{"compound": "V3Cr13", "space_group": "Amm2", "method": "DFT (r2SCAN)", "plasma frequency [eV]": 4.22, "rms Fermi velocity [×10⁵ m/s]": 4.05, "resistivity times mean free path [×10⁻¹⁶ Ω m²]": 12.2, "lowest plasma frequency [eV]": 3.97, "highest plasma frequency [eV]": 4.67, "resistivity times mean free path along best axis [×10⁻¹⁶ Ω m²]": 9.10}
{"compound": "Mg4Au2Ge", "space_group": "R-3m", "method": "DFT (r2SCAN)", "plasma frequency [eV]": 5.53, "rms Fermi velocity [×10⁵ m/s]": 9.20, "resistivity times mean free path [×10⁻¹⁶ Ω m²]": 15.2, "lowest plasma frequency [eV]": 5.24, "highest plasma frequency [eV]": 5.67, "resistivity times mean free path along best axis [×10⁻¹⁶ Ω m²]": 14.6}
{"compound": "Ti6MoRu5", "space_group": "Immm", "method": "DFT (r2SCAN)", "plasma frequency [eV]": 4.99, "rms Fermi velocity [×10⁵ m/s]": 5.85, "resistivity times mean free path [×10⁻¹⁶ Ω m²]": 12.6, "lowest plasma frequency [eV]": 4.83, "highest plasma frequency [eV]": 5.27, "resistivity times mean free path along best axis [×10⁻¹⁶ Ω m²]": 11.4}
{"compound": "YScNb2Ge2", "space_group": "P4mm", "method": "DFT (r2SCAN)", "plasma frequency [eV]": 3.50, "rms Fermi velocity [×10⁵ m/s]": 5.19, "resistivity times mean free path [×10⁻¹⁶ Ω m²]": 22.8, "lowest plasma frequency [eV]": 2.37, "highest plasma frequency [eV]": 3.95, "resistivity times mean free path along best axis [×10⁻¹⁶ Ω m²]": 18.9}
{"compound": "Tb5Tl3", "space_group": "P6_3/mcm", "method": "DFT (r2SCAN)", "plasma frequency [eV]": 1.77, "rms Fermi velocity [×10⁵ m/s]": 1.74, "resistivity times mean free path [×10⁻¹⁶ Ω m²]": 31.2, "lowest plasma frequency [eV]": 1.57, "highest plasma frequency [eV]": 2.10, "resistivity times mean free path along best axis [×10⁻¹⁶ Ω m²]": 21.0}
{"compound": "Sc3MnNi8", "space_group": "R3m", "method": "DFT (r2SCAN)", "plasma frequency [eV]": 3.14, "rms Fermi velocity [×10⁵ m/s]": 3.01, "resistivity times mean free path [×10⁻¹⁶ Ω m²]": 15.9, "lowest plasma frequency [eV]": 3.14, "highest plasma frequency [eV]": 3.15, "resistivity times mean free path along best axis [×10⁻¹⁶ Ω m²]": 15.9}
{"compound": "Ac2Au3Al4Ge", "space_group": "P-4m2", "method": "DFT (r2SCAN)", "plasma frequency [eV]": 4.30, "rms Fermi velocity [×10⁵ m/s]": 6.50, "resistivity times mean free path [×10⁻¹⁶ Ω m²]": 18.0, "lowest plasma frequency [eV]": 3.06, "highest plasma frequency [eV]": 4.80, "resistivity times mean free path along best axis [×10⁻¹⁶ Ω m²]": 14.6}
{"compound": "Ni12SnSb3", "space_group": "P4/mmm", "method": "DFT (r2SCAN)", "plasma frequency [eV]": 3.24, "rms Fermi velocity [×10⁵ m/s]": 2.57, "resistivity times mean free path [×10⁻¹⁶ Ω m²]": 13.4, "lowest plasma frequency [eV]": 2.80, "highest plasma frequency [eV]": 3.44, "resistivity times mean free path along best axis [×10⁻¹⁶ Ω m²]": 11.5}